- ScGa4N5 (space group I-4m2): DFT-r2SCAN electron band mass 0.22 m₀
- Hg4At3Br5 (space group #8): HISS calculated band gap Eg 2.57 eV
- Cu2Ge (space group #225): DFT-HSE06 lowest zone-center optical phonon frequency (negative if imaginary) 136.2 cm-1
- MoSi2-type Au2Al (space group I4/mmm), -1% biaxial strain in the (001) plane: PBEsol+SOC lowest zone-center optical phonon frequency (negative if imaginary) 91.73 cm-1